crystal & symmetry & functional & E_form [eV per atom] \\
\hline
SrCr2O5 & P21/m & DFT (r2SCAN) & -2.44 \\